Compound	Symmetry	Case	Functional	Mössbauer quadrupole splitting of iridium [mm/s]	EFG Vzz (Ir) [×10²¹ V/m²]	Asymmetry parameter of the electric field gradient at Ir
IrAsSe	#61	193Ir Mössbauer spectrum	r²SCAN	-0.86	-5.03	0.85
double perovskite IrLuSr2O6	-	193Ir Mössbauer spectrum	r²SCAN	-0.92	-5.73	0.47